| Formula | Space group | Theory | States at the Fermi level [per eV per atom] |
|---|---|---|---|
| Mg2RhIr5B2 | No. 127 | r2SCAN meta-GGA | 0.53 |